- V3Fe5 in Cmmm, #65: r2SCAN mean Bader charge on vanadium atoms 0.82 e, mean Bader charge on iron atoms -0.49 e